Relaxed structures from a DFT study of Se on As's site at the Ga core of the Lomer edge dislocation in GaAs (F-43m)

They can include metastable forms and reference structures, such as a clean host or a free molecule. Learned potentials proposed many of the starting structures, and made any amorphous part.

The defect in the dipole's cell (As279Ga280Se, charge -1), relaxed in r2SCAN:
560
Lattice="19.9079 -20.1493 -2.0116 19.9108 20.1493 1.9971 0 0 16.0337" pbc="T T T"
Ga 9.44 -1.172 -0.093
Ga 19.95 -17.999 -0.01
As 22.047 -16.563 -0.011
As 18.088 -16.491 -0.007
Ga 24.438 -12.287 -0.011
Ga 20.453 -12.24 -0.007
Ga 16.549 -12.143 -0.007
Ga 12.633 -11.987 -0.005
As 26.512 -10.893 -0.012
As 18.535 -10.753 -0.008
As 22.464 -10.807 -0.008
As 10.615 -10.681 -0.006
As 14.638 -10.68 -0.005
Ga 8.628 -6.7 -0.004
Ga 12.601 -6.676 -0.002
Ga 16.506 -6.566 -0.006
Ga 20.38 -6.474 -0.008
Ga 24.395 -6.465 -0.01
Ga 28.487 -6.392 -0.011
Ga 32.563 -6.393 -0.012
As 10.6 -5.368 -0.019
As 6.734 -5.232 -0.019
As 14.505 -5.225 -0.007
As 18.36 -5.037 -0.007
As 22.327 -5.026 -0.009
As 26.37 -4.978 -0.008
As 34.68 -4.978 -0.015
As 30.525 -4.876 -0.012
Ga 11.872 -1.251 -0.011
Ga 5.542 -0.821 -0.015
Ga 15.689 -0.819 -0.009
Ga 1.535 -0.737 -0.002
Ga 19.697 -0.739 -0.008
Ga 23.737 -0.697 -0.006
Ga 37.315 -0.696 -0.017
Ga 27.794 -0.628 -0.011
Ga 33.256 -0.627 -0.012
As 19.553 -19.399 1.994
Ga 18.308 -15.082 1.997
Ga 22.262 -15.14 1.994
As 20.341 -13.66 1.997
As 24.349 -13.741 1.993
As 16.478 -13.519 1.997
Ga 18.538 -9.36 1.996
Ga 22.469 -9.361 1.996
Ga 26.507 -9.403 1.992
Ga 10.619 -9.345 2
Ga 14.631 -9.336 1.998
As 8.604 -8.032 2.001
As 12.622 -8.019 1.999
As 16.581 -7.934 1.998
As 20.477 -7.899 1.996
As 24.475 -7.927 1.995
As 28.507 -7.889 1.993
Ga 10.67 -4.082 2
Ga 6.779 -3.916 2.001
Ga 14.401 -3.87 1.999
Ga 18.167 -3.625 1.998
Ga 22.138 -3.594 1.995
Ga 26.235 -3.518 1.996
Ga 34.815 -3.517 1.989
Ga 30.526 -3.372 1.993
Se 8.794 -2.528 1.999
As 12.435 -2.518 2
As 5.132 -2.204 2.002
As 16.11 -2.21 1.999
As 20.049 -2.144 1.996
As 24.063 -2.118 1.998
As 36.99 -2.116 1.987
As 28.221 -2.013 1.993
As 32.829 -2.012 1.992
Ga 8.201 1.93 2.001
Ga 13.046 1.918 1.999
Ga 4.059 2.105 2.003
Ga 17.178 2.104 1.997
Ga 21.192 2.148 1.998
Ga 25.106 2.213 1.994
Ga 35.946 2.214 1.991
Ga 28.79 2.669 1.996
Ga 32.261 2.668 1.989
As 10.619 3.111 2
As 6.248 3.469 2.001
As 14.989 3.47 1.998
As 19.096 3.586 1.999
As 23.054 3.657 1.995
As 26.766 3.928 1.995
As 34.284 3.927 1.99
As 30.525 4.268 1.992
Ga 8.604 7.72 2
Ga 12.63 7.718 2
Ga 16.704 7.861 1.999
Ga 20.688 7.909 1.996
Ga 24.59 8.003 1.996
Ga 28.509 8.161 1.993
As 10.617 9.239 2
As 14.63 9.255 2.001
As 18.677 9.343 1.996
As 22.606 9.397 1.996
As 26.501 9.465 1.993
Ga 24.632 13.583 1.996
Ga 16.746 13.684 1.998
Ga 20.759 13.673 1.997
As 18.815 15.124 1.997
As 22.78 15.112 1.994
Ga 19.95 -17.999 3.999
As 22.047 -16.564 3.997
As 18.087 -16.491 4.001
Ga 24.438 -12.287 3.997
Ga 20.453 -12.24 4.001
Ga 16.549 -12.143 4
Ga 12.633 -11.987 4.003
As 26.512 -10.893 3.996
As 18.535 -10.753 4.001
As 22.464 -10.807 4
As 10.615 -10.681 4.005
As 14.638 -10.68 4.002
Ga 8.628 -6.7 4.005
Ga 12.601 -6.676 4
Ga 16.506 -6.566 4.002
Ga 20.38 -6.475 4
Ga 24.395 -6.465 3.999
Ga 28.487 -6.392 3.998
Ga 32.563 -6.393 3.996
As 10.6 -5.367 4.019
As 6.734 -5.233 4.021
As 14.505 -5.225 4.005
As 18.36 -5.037 4.002
As 22.327 -5.026 3.999
As 26.37 -4.978 4.001
As 34.68 -4.978 3.993
As 30.525 -4.876 3.997
Ga 11.873 -1.251 4.011
Ga 5.542 -0.821 4.019
Ga 15.689 -0.819 4.006
Ga 1.535 -0.738 4.009
Ga 19.697 -0.739 4.001
Ga 23.737 -0.697 4.002
Ga 37.315 -0.696 3.992
Ga 27.794 -0.628 3.997
Ga 33.256 -0.627 3.996
As 7.739 0.53 3.995
As 13.486 0.537 4.003
As 3.678 0.701 4.006
As 17.556 0.702 4.001
As 21.589 0.748 4.002
As 25.61 0.838 3.998
As 35.443 0.84 3.995
As 29.28 1.333 4
As 31.77 1.332 3.994
Ga 10.616 4.64 4.007
Ga 6.41 4.915 4.006
Ga 14.826 4.913 4.003
Ga 18.881 5.009 4.003
Ga 22.833 5.065 3.999
Ga 26.676 5.298 3.999
Ga 34.375 5.298 3.994
Ga 30.526 5.565 3.997
As 8.585 6.214 4.005
As 12.649 6.212 4.004
As 16.793 6.408 4.004
As 20.801 6.49 4
As 24.661 6.629 4
As 28.516 6.83 3.998
As 32.536 6.83 3.996
Ga 10.617 10.746 4.004
Ga 14.634 10.745 4.005
Ga 18.671 10.787 4.001
Ga 22.601 10.789 4
Ga 26.507 10.804 3.999
As 16.666 12.222 4.002
As 20.663 12.25 4.001
As 24.561 12.214 3.999
As 12.634 12.259 4.004
Ga 22.977 16.52 3.999
Ga 19.006 16.555 4.002
As 21.1 18.007 4.001
Ga 9.441 -1.172 4.092
As 19.551 -19.399 6.003
Ga 18.307 -15.083 6.006
Ga 22.262 -15.14 6.002
As 20.341 -13.66 6.005
As 24.35 -13.743 6
As 16.478 -13.519 6.005
Ga 18.538 -9.36 6.005
Ga 22.469 -9.362 6.005
Ga 26.507 -9.403 6.001
Ga 10.618 -9.34 6.009
Ga 14.629 -9.333 6.004
As 8.605 -8.026 6.014
As 12.622 -8.015 6.005
As 16.58 -7.933 6.006
As 20.477 -7.9 6.005
As 24.475 -7.927 6.003
As 28.507 -7.89 6.001
Ga 10.618 -4.03 6.025
Ga 6.829 -3.855 6.02
Ga 14.4 -3.864 6.01
Ga 18.172 -3.624 6.007
Ga 22.141 -3.594 6.004
Ga 26.237 -3.518 6.005
Ga 34.812 -3.517 5.998
Ga 30.525 -3.372 6.001
As 8.79 -2.519 6.021
As 12.444 -2.52 6.019
As 5.108 -2.211 6.017
As 16.117 -2.212 6.008
As 20.054 -2.143 6.005
As 24.066 -2.118 6.006
As 36.983 -2.116 5.996
As 28.222 -2.013 6.001
As 32.826 -2.012 6
Ga 8.193 1.914 6.015
Ga 13.046 1.915 6.013
Ga 4.058 2.103 6.013
Ga 17.178 2.103 6.006
Ga 21.192 2.148 6.007
Ga 25.107 2.213 6.003
Ga 35.946 2.214 6
Ga 28.79 2.669 6.004
Ga 32.261 2.668 5.998
As 10.616 3.107 6.009
As 6.249 3.465 6.006
As 14.988 3.468 6.006
As 19.096 3.586 6.008
As 23.054 3.657 6.003
As 26.766 3.928 6.004
As 34.284 3.927 5.998
As 30.525 4.268 6.001
Ga 8.603 7.72 6.009
Ga 12.63 7.718 6.009
Ga 16.704 7.861 6.008
Ga 20.688 7.909 6.004
Ga 24.59 8.003 6.005
Ga 28.51 8.161 6.002
As 10.617 9.238 6.008
As 14.63 9.255 6.009
As 18.677 9.343 6.005
As 22.606 9.397 6.005
As 26.501 9.464 6.004
Ga 24.631 13.583 6.001
Ga 16.746 13.684 6.006
Ga 20.759 13.673 6.005
As 18.814 15.124 6.006
As 22.78 15.113 6.005
Ga 19.948 -17.998 8.007
As 22.045 -16.562 8.006
As 18.086 -16.49 8.01
Ga 24.439 -12.29 8.006
Ga 20.453 -12.24 8.009
Ga 16.548 -12.142 8.008
Ga 12.633 -11.985 8.012
As 26.512 -10.894 8.005
As 18.536 -10.753 8.009
As 22.465 -10.808 8.009
As 10.616 -10.678 8.013
As 14.637 -10.678 8.009
Ga 8.63 -6.679 8.015
Ga 12.605 -6.678 8.013
Ga 16.507 -6.564 8.011
Ga 20.381 -6.475 8.009
Ga 24.396 -6.465 8.007
Ga 28.487 -6.392 8.006
Ga 32.562 -6.393 8.005
As 10.616 -5.372 8.018
As 6.726 -5.225 8.016
As 14.508 -5.226 8.013
As 18.363 -5.038 8.011
As 22.328 -5.026 8.008
As 26.371 -4.978 8.009
As 34.679 -4.978 8.001
As 30.525 -4.876 8.005
Ga 9.404 -1.225 8.024
Ga 11.839 -1.23 8.02
Ga 5.548 -0.814 8.02
Ga 15.687 -0.819 8.013
Ga 1.534 -0.736 8.017
Ga 19.698 -0.738 8.009
Ga 23.738 -0.697 8.011
Ga 37.313 -0.695 8
Ga 27.795 -0.628 8.005
Ga 33.254 -0.627 8.005
As 7.748 0.531 8.016
As 13.486 0.532 8.014
As 3.676 0.701 8.017
As 17.556 0.701 8.009
As 21.59 0.748 8.011
As 25.611 0.838 8.007
As 35.441 0.84 8.004
As 29.28 1.333 8.008
As 31.769 1.332 8.002
Ga 10.616 4.637 8.015
Ga 6.41 4.911 8.013
Ga 14.826 4.912 8.011
Ga 18.881 5.009 8.012
Ga 22.833 5.065 8.008
Ga 26.676 5.298 8.008
Ga 34.375 5.298 8.003
Ga 30.526 5.566 8.005
As 8.585 6.212 8.013
As 12.649 6.211 8.012
As 16.793 6.408 8.012
As 20.801 6.49 8.008
As 24.661 6.63 8.009
As 28.516 6.831 8.007
As 32.536 6.831 8.005
Ga 10.617 10.746 8.013
Ga 14.634 10.745 8.013
Ga 18.672 10.788 8.009
Ga 22.604 10.792 8.008
Ga 26.509 10.809 8.007
As 16.666 12.222 8.01
As 24.563 12.218 8.008
As 12.634 12.259 8.013
As 20.664 12.251 8.009
Ga 22.965 16.525 8.011
Ga 18.999 16.556 8.011
As 21.086 18.007 8.01
As 19.551 -19.399 10.011
Ga 18.306 -15.081 10.014
Ga 22.261 -15.14 10.011
As 20.341 -13.659 10.014
As 24.35 -13.743 10.011
As 16.477 -13.516 10.014
Ga 18.538 -9.359 10.013
Ga 22.47 -9.362 10.013
Ga 26.508 -9.403 10.009
Ga 10.616 -9.336 10.016
Ga 14.632 -9.336 10.015
As 8.604 -8.021 10.018
As 12.626 -8.02 10.016
As 16.582 -7.933 10.015
As 20.479 -7.9 10.013
As 24.475 -7.927 10.011
As 28.507 -7.89 10.009
Ga 10.618 -4.031 10.017
Ga 6.84 -3.857 10.018
Ga 14.396 -3.861 10.016
Ga 18.172 -3.623 10.014
Ga 22.142 -3.593 10.012
Ga 26.237 -3.518 10.013
Ga 34.812 -3.517 10.006
Ga 30.525 -3.372 10.009
As 8.794 -2.515 10.017
As 12.443 -2.517 10.017
As 5.115 -2.213 10.018
As 16.118 -2.213 10.015
As 20.055 -2.144 10.013
As 24.066 -2.118 10.015
As 36.983 -2.116 10.004
As 28.222 -2.013 10.01
As 32.826 -2.012 10.009
Ga 8.19 1.92 10.018
Ga 13.049 1.916 10.016
Ga 4.056 2.106 10.02
Ga 17.179 2.104 10.014
Ga 21.193 2.148 10.015
Ga 25.107 2.214 10.011
Ga 35.945 2.215 10.008
Ga 28.79 2.67 10.013
Ga 32.26 2.669 10.006
As 10.617 3.107 10.017
As 6.245 3.469 10.018
As 14.99 3.47 10.015
As 19.097 3.586 10.016
As 23.054 3.657 10.012
As 26.767 3.929 10.012
As 34.284 3.928 10.007
As 30.525 4.269 10.01
Ga 8.603 7.718 10.017
Ga 12.63 7.717 10.017
Ga 16.704 7.861 10.016
Ga 20.689 7.911 10.012
Ga 24.591 8.005 10.013
Ga 28.51 8.164 10.01
As 10.617 9.238 10.017
As 14.63 9.255 10.017
As 18.677 9.343 10.013
As 22.607 9.399 10.012
As 26.501 9.467 10.012
Ga 24.636 13.588 10.012
Ga 16.745 13.684 10.015
Ga 20.759 13.675 10.014
As 18.813 15.124 10.015
As 22.779 15.112 10.014
Ga 19.949 -17.999 12.015
As 22.047 -16.564 12.015
As 18.087 -16.49 12.018
Ga 24.438 -12.287 12.014
Ga 20.453 -12.239 12.018
Ga 16.548 -12.142 12.019
Ga 12.633 -11.985 12.02
As 26.512 -10.893 12.013
As 18.535 -10.752 12.018
As 22.464 -10.807 12.017
As 10.616 -10.678 12.02
As 14.637 -10.678 12.021
Ga 8.63 -6.679 12.02
Ga 12.604 -6.678 12.019
Ga 16.507 -6.564 12.019
Ga 20.381 -6.475 12.017
Ga 24.396 -6.465 12.015
Ga 28.487 -6.392 12.014
Ga 32.562 -6.393 12.013
As 10.616 -5.371 12.016
As 6.726 -5.225 12.02
As 14.508 -5.226 12.018
As 18.363 -5.038 12.018
As 22.328 -5.026 12.016
As 26.371 -4.978 12.017
As 34.678 -4.978 12.01
As 30.525 -4.876 12.013
Ga 9.405 -1.224 12.01
Ga 11.839 -1.231 12.014
Ga 5.548 -0.814 12.017
Ga 15.687 -0.819 12.017
Ga 1.534 -0.736 12.023
Ga 19.698 -0.738 12.017
Ga 23.738 -0.697 12.019
Ga 37.314 -0.695 12.008
Ga 27.795 -0.628 12.014
Ga 33.254 -0.627 12.013
As 7.749 0.531 12.019
As 13.486 0.532 12.019
As 3.676 0.701 12.024
As 17.557 0.701 12.017
As 21.59 0.748 12.019
As 25.611 0.838 12.015
As 35.441 0.84 12.012
As 29.28 1.333 12.017
As 31.769 1.333 12.011
Ga 10.616 4.637 12.019
Ga 6.41 4.911 12.024
Ga 14.827 4.913 12.019
Ga 18.882 5.009 12.02
Ga 22.834 5.066 12.016
Ga 26.676 5.299 12.016
Ga 34.375 5.299 12.011
Ga 30.526 5.567 12.014
As 8.585 6.212 12.022
As 12.649 6.211 12.021
As 16.794 6.408 12.021
As 20.802 6.492 12.017
As 24.662 6.631 12.017
As 28.516 6.832 12.014
As 32.536 6.832 12.013
Ga 10.617 10.746 12.021
Ga 14.634 10.745 12.021
Ga 18.672 10.788 12.017
Ga 22.604 10.792 12.017
Ga 26.51 10.812 12.015
As 16.666 12.222 12.019
As 24.561 12.218 12.015
As 12.634 12.259 12.021
As 20.663 12.25 12.017
Ga 22.97 16.528 12.016
Ga 18.999 16.557 12.019
As 21.087 18.007 12.018
As 19.553 -19.399 14.02
Ga 18.307 -15.082 14.023
Ga 22.262 -15.139 14.019
As 20.341 -13.659 14.022
As 24.349 -13.741 14.018
As 16.478 -13.518 14.022
Ga 18.537 -9.359 14.022
Ga 22.469 -9.361 14.021
Ga 26.507 -9.403 14.017
Ga 10.618 -9.34 14.025
Ga 14.629 -9.333 14.026
As 8.605 -8.026 14.021
As 12.621 -8.015 14.027
As 16.58 -7.933 14.023
As 20.477 -7.899 14.022
As 24.475 -7.927 14.02
As 28.507 -7.889 14.018
Ga 10.619 -4.031 14.009
Ga 6.829 -3.855 14.015
Ga 14.4 -3.864 14.021
Ga 18.172 -3.624 14.022
Ga 22.141 -3.594 14.02
Ga 26.236 -3.518 14.021
Ga 34.812 -3.517 14.014
Ga 30.525 -3.372 14.018
As 8.79 -2.52 14.012
As 12.444 -2.52 14.015
As 5.108 -2.211 14.02
As 16.117 -2.212 14.022
As 20.054 -2.144 14.021
As 24.066 -2.118 14.023
As 36.984 -2.116 14.013
As 28.222 -2.013 14.018
As 32.826 -2.012 14.018
Ga 8.193 1.914 14.02
Ga 13.046 1.915 14.019
Ga 4.058 2.103 14.027
Ga 17.178 2.104 14.02
Ga 21.193 2.148 14.023
Ga 25.107 2.214 14.019
Ga 35.946 2.214 14.016
Ga 28.79 2.669 14.021
Ga 32.261 2.669 14.014
As 10.616 3.107 14.025
As 6.249 3.465 14.031
As 14.989 3.469 14.024
As 19.097 3.586 14.024
As 23.054 3.657 14.02
As 26.766 3.928 14.02
As 34.284 3.927 14.015
As 30.525 4.268 14.018
Ga 8.603 7.72 14.024
Ga 12.63 7.718 14.024
Ga 16.705 7.862 14.025
Ga 20.689 7.911 14.021
Ga 24.591 8.005 14.021
Ga 28.51 8.164 14.019
As 10.617 9.238 14.025
As 14.63 9.255 14.026
As 18.678 9.343 14.022
As 22.607 9.399 14.022
As 26.501 9.467 14.019
Ga 24.636 13.588 14.019
Ga 16.745 13.684 14.023
Ga 20.759 13.675 14.021
As 18.813 15.124 14.023
As 22.779 15.112 14.019
As 7.739 0.531 16.041
As 13.486 0.537 16.029
As 3.678 0.701 16.034
As 17.556 0.702 16.026
As 21.589 0.748 16.028
As 25.61 0.838 16.023
As 35.443 0.84 16.021
As 29.28 1.333 16.025
As 31.77 1.332 16.019
Ga 10.616 4.64 16.027
Ga 6.41 4.915 16.031
Ga 14.826 4.913 16.027
Ga 18.881 5.009 16.028
Ga 22.833 5.065 16.024
Ga 26.676 5.298 16.024
Ga 34.375 5.298 16.019
Ga 30.526 5.566 16.022
As 8.585 6.214 16.03
As 12.649 6.212 16.029
As 16.793 6.408 16.029
As 20.801 6.491 16.025
As 24.661 6.63 16.025
As 28.516 6.831 16.022
As 32.536 6.831 16.021
Ga 10.617 10.746 16.029
Ga 14.634 10.745 16.03
Ga 18.672 10.788 16.026
Ga 22.604 10.792 16.027
Ga 26.509 10.809 16.023
As 16.666 12.222 16.027
As 24.563 12.218 16.024
As 12.634 12.259 16.029
As 20.664 12.251 16.025
Ga 22.965 16.525 16.022
Ga 18.999 16.556 16.026
As 21.086 18.007 16.025
